Simulation summary

## MoPt2Cu (space group P4/mmm)
PET-OMat-S (machine-learned potential) results
shear modulus (Hill average): 94.19 GPa
Young's modulus (Hill average): 245.4 GPa
elastic constant C11: 374.2 GPa
elastic constant C12: 117.5 GPa
elastic constant C13: 158.1 GPa
elastic constant C33: 264.4 GPa

## GaAlNP (space group Pmn21)
r²SCAN results
shear modulus (Hill average): 66.06 GPa
Young's modulus (Hill average): 167.3 GPa
Poisson's ratio (Hill average): 0.266
Vickers hardness (empirical estimate): 9.975 GPa
longitudinal speed of sound in a polycrystal: 7.326 km/s
transverse speed of sound in a polycrystal: 4.137 km/s

## Ba4AsSbBr2 (space group P2/m)
PET-MAD-S 1.6 (machine-learned potential) results
shear modulus (Hill average): 14.79 GPa
Young's modulus (Hill average): 36.70 GPa
highest zone-centre vibration of the computed cell: 137.5 cm⁻¹
Poisson's ratio (Hill average): 0.240
longitudinal speed of sound in a polycrystal: 3.063 km/s
transverse speed of sound in a polycrystal: 1.791 km/s

## ScHfN (space group P-6m2)
PET-OMat-S (machine-learned potential) results
shear modulus (Hill average): 67.08 GPa
Young's modulus (Hill average): 170.8 GPa
elastic constant C11: 276.1 GPa
elastic constant C12: 80.67 GPa
elastic constant C13: 50.09 GPa
elastic constant C33: 227.4 GPa

## MgPt2Ga (space group I4/mmm)
PET-OMat-S (machine-learned potential) results
shear modulus (Hill average): 55.14 GPa
Young's modulus (Hill average): 147.3 GPa
elastic constant C11: 194.8 GPa
elastic constant C12: 142.6 GPa
elastic constant C13: 116.1 GPa
elastic constant C33: 204.0 GPa

## In5Ga2As7 (space group I-4m2)
PET-OMAD-S (machine-learned potential) results
shear modulus (Hill average): 26.38 GPa
Young's modulus (Hill average): 68.14 GPa
elastic constant C11: 94.73 GPa
elastic constant C12: 24.10 GPa
elastic constant C13: 43.60 GPa
elastic constant C33: 77.68 GPa

## CaInAlSe4 (space group I-4)
PBEsol results
shear modulus (Hill average): 9.64 GPa
Young's modulus (Hill average): 25.30 GPa
elastic constant C11: 62.33 GPa
elastic constant C12: 16.78 GPa
elastic constant C13: 17.43 GPa

## K2TaRuO6 (space group Fm-3m)
PBEsol results
remark: doubtful
shear modulus (Hill average): 121.3 GPa
Young's modulus (Hill average): 301.5 GPa
elastic constant C11: 428.9 GPa
elastic constant C12: 78.08 GPa
elastic constant C44: 94.48 GPa
Poisson's ratio (Hill average): 0.242

## IrAsTe (space group Pmn21)
PBEsol results
shear modulus (Hill average): 82.01 GPa
Young's modulus (Hill average): 207.6 GPa
Poisson's ratio (Hill average): 0.266
longitudinal speed of sound in a polycrystal: 4.887 km/s
transverse speed of sound in a polycrystal: 2.761 km/s
elastic Debye temperature: 335.1 K

## Hf2AlSiGe (space group Imm2)
PET-OMat-S (machine-learned potential) results
shear modulus (Hill average): 65.36 GPa
Young's modulus (Hill average): 167.5 GPa
Poisson's ratio (Hill average): 0.281
longitudinal speed of sound in a polycrystal: 4.821 km/s
transverse speed of sound in a polycrystal: 2.659 km/s
elastic Debye temperature: 340.4 K

## SnGe7As8Se8 (space group P2)
PET-OMat-S+D3(BJ) (machine-learned potential) results
shear modulus (Hill average): 15.57 GPa
Young's modulus (Hill average): 39.00 GPa
highest zone-centre vibration of the computed cell: 309.7 cm⁻¹
energy of mixing from GeAsSe and SnAsSe in the Pnna structure: 3.538 meV/atom
Poisson's ratio (Hill average): 0.252

## Sn3Si5 (space group I-42m)
GFN1-xTB (tight binding) results
shear modulus (Hill average): 28.35 GPa
Young's modulus (Hill average): 75.40 GPa
elastic constant C11: 100.9 GPa
elastic constant C12: 61.01 GPa
elastic constant C13: 59.75 GPa
elastic constant C33: 101.3 GPa

## AlInSi2O7 (space group C2)
PBEsol results
shear modulus (Hill average): 69.01 GPa
Young's modulus (Hill average): 182.9 GPa
highest zone-centre vibration of the computed cell: 1075 cm⁻¹
energy of mixing from In2Si2O7 and Al2Si2O7 in the C2/m structure: -4.976 meV/atom
Poisson's ratio (Hill average): 0.325
longitudinal speed of sound in a polycrystal: 7.808 km/s

## BaPtSe (space group P6_3/mmc)
PET-OMAD-S (machine-learned potential) results
shear modulus (Hill average): 29.78 GPa
Young's modulus (Hill average): 78.14 GPa
elastic constant C11: 131.9 GPa
elastic constant C12: 73.77 GPa
elastic constant C13: 40.39 GPa
elastic constant C33: 82.77 GPa

## Ba2ZnCd3Ge4 (space group C222)
PET-MAD-S 1.6 (machine-learned potential) results
shear modulus (Hill average): 27.27 GPa
Young's modulus (Hill average): 68.94 GPa
Poisson's ratio (Hill average): 0.264
longitudinal speed of sound in a polycrystal: 3.578 km/s
transverse speed of sound in a polycrystal: 2.026 km/s
elastic Debye temperature: 231.9 K

## vacancy-ordered double perovskite Cs2TeBr6 (space group Fm-3m)
PBEsol results
shear modulus (Hill average): 6.45 GPa
Young's modulus (Hill average): 16.31 GPa
elastic constant C11: 18.05 GPa
elastic constant C12: 8.31 GPa
elastic constant C44: 7.78 GPa

## MgSnP2 (space group I-42d)
r²SCAN results
shear modulus (Hill average): 29.84 GPa
Young's modulus (Hill average): 77.39 GPa
elastic constant C11: 89.59 GPa
elastic constant C12: 49.19 GPa
elastic constant C13: 51.70 GPa
elastic constant C33: 86.37 GPa

## Ti2W4CN5 (space group P3m1)
PET-OMat-S (machine-learned potential) results
shear modulus (Hill average): 167.8 GPa
Young's modulus (Hill average): 427.8 GPa
elastic constant C11: 578.4 GPa
elastic constant C12: 173.5 GPa
elastic constant C13: 180.4 GPa
elastic constant C33: 631.3 GPa

## SrCu2Al9 (space group P6/mmm)
PET-OMat-S (machine-learned potential) results
shear modulus (Hill average): 24.76 GPa
Young's modulus (Hill average): 66.18 GPa
elastic constant C11: 111.4 GPa
elastic constant C12: 65.27 GPa
elastic constant C13: 39.28 GPa
elastic constant C33: 101.7 GPa

## FeWF6 (space group Fm-3m)
PET-OMat-S (machine-learned potential) results
shear modulus (Hill average): 21.26 GPa
Young's modulus (Hill average): 58.17 GPa
elastic constant C11: 143.9 GPa
elastic constant C12: 38.34 GPa
elastic constant C44: 10.32 GPa
Poisson's ratio (Hill average): 0.368

## MgCu2In (space group P4/mmm)
PET-OMat-S (machine-learned potential) results
shear modulus (Hill average): 31.77 GPa
Young's modulus (Hill average): 83.79 GPa
elastic constant C11: 138.2 GPa
elastic constant C12: 33.41 GPa
elastic constant C13: 66.33 GPa
elastic constant C33: 87.91 GPa

## Cd2SrO3 (space group P-3m1)
PBEsol results
shear modulus (Hill average): 45.53 GPa
Young's modulus (Hill average): 121.6 GPa
elastic constant C11: 190.4 GPa
elastic constant C12: 99.84 GPa
elastic constant C13: 89.02 GPa

## MoNb3C2N2 (space group P3m1)
SevenNet-0 (machine-learned potential) results
shear modulus (Hill average): 117.6 GPa
Young's modulus (Hill average): 307.6 GPa
elastic constant C11: 385.7 GPa
elastic constant C12: 168.0 GPa
elastic constant C13: 179.4 GPa
elastic constant C33: 636.4 GPa

## Cs4Sr4AsPBi2 (space group I4mm)
MACE-MPA-0 (machine-learned potential) results
shear modulus (Hill average): 7.99 GPa
Young's modulus (Hill average): 20.66 GPa
highest zone-centre vibration of the computed cell: 174.7 cm⁻¹
Poisson's ratio (Hill average): 0.292
longitudinal speed of sound in a polycrystal: 2.502 km/s
transverse speed of sound in a polycrystal: 1.356 km/s

## Cu3PTe4 (space group P-43m)
PET-MAD-S 1.6 (machine-learned potential) results
shear modulus (Hill average): 19.58 GPa
Young's modulus (Hill average): 52.52 GPa
elastic constant C11: 72.34 GPa
elastic constant C12: 46.53 GPa
elastic constant C44: 25.88 GPa
Poisson's ratio (Hill average): 0.341

## CdGa4Sb4Se (space group R3m)
PET-OMAD-S (machine-learned potential) results
shear modulus (Hill average): 23.80 GPa
Young's modulus (Hill average): 61.29 GPa
elastic constant C11: 85.09 GPa
elastic constant C12: 32.12 GPa
elastic constant C13: 26.41 GPa
elastic constant C33: 92.90 GPa

## Lu2Ti2O7 (space group C2/m)
SevenNet-0+D3(BJ) (machine-learned potential) results
shear modulus (Hill average): 39.19 GPa
Young's modulus (Hill average): 106.7 GPa
Poisson's ratio (Hill average): 0.361
longitudinal speed of sound in a polycrystal: 5.491 km/s
transverse speed of sound in a polycrystal: 2.562 km/s
elastic Debye temperature: 355.5 K

## Gd3TiO (space group P-4m2)
r²SCAN results
remark: doubtful
shear modulus (Hill average): 40.80 GPa
Young's modulus (Hill average): 102.8 GPa
elastic constant C11: 109.5 GPa
elastic constant C12: 55.92 GPa
elastic constant C13: 49.89 GPa
elastic constant C33: 111.7 GPa

## Nb4CN (space group C2/m)
PET-OMat-S (machine-learned potential) results
shear modulus (Hill average): 89.24 GPa
Young's modulus (Hill average): 234.6 GPa
Poisson's ratio (Hill average): 0.315
longitudinal speed of sound in a polycrystal: 6.516 km/s
transverse speed of sound in a polycrystal: 3.388 km/s
elastic Debye temperature: 466.6 K

## Sr2H3Br (space group P-3m1)
PET-OMat-S (machine-learned potential) results
shear modulus (Hill average): 20.92 GPa
Young's modulus (Hill average): 52.29 GPa
elastic constant C11: 69.08 GPa
elastic constant C12: 27.54 GPa
elastic constant C13: 14.14 GPa
elastic constant C33: 65.18 GPa

## Lu4HfZrN6 (space group C2/m)
SevenNet-l3i5 (machine-learned potential) results
shear modulus (Hill average): 123.2 GPa
Young's modulus (Hill average): 310.4 GPa
highest zone-centre vibration of the computed cell: 550.3 cm⁻¹
energy of mixing from Lu2HfN3 and Lu2ZrN3 in the P-3m1 structure: -1.204 meV/atom
Poisson's ratio (Hill average): 0.259
longitudinal speed of sound in a polycrystal: 5.768 km/s

## TiVW2 (space group Cmmm)
MACE-MPA-0 (machine-learned potential) results
shear modulus (Hill average): 67.24 GPa
Young's modulus (Hill average): 183.2 GPa
Poisson's ratio (Hill average): 0.362
longitudinal speed of sound in a polycrystal: 4.989 km/s
transverse speed of sound in a polycrystal: 2.317 km/s
elastic Debye temperature: 311.9 K